monoclinic Bi4 O18 Si5 Zr1 (Pm, #6); r²SCAN; formation energy per atom: -2.47 eV atom⁻¹
tetragonal K1 N2 W1 (I-42d, #122); r²SCAN; computed band gap Eg: 0.00 eV